First-principles data

| Formula | Space group | System | Method | Remark | Log10 of the vacancies per host atom needed to trap half of the S (100 °C) | Log10 of the vacancies per host atom needed to trap half of the S (400 °C) | Log10 of the vacancies per host atom needed to trap half of the S (800 °C) |
|---|---|---|---|---|---|---|---|
| MoSi2 | I4/mmm | V_Mo–S complex | r²SCAN | not checked against measurements | -65.0 | -36.3 | -22.9 |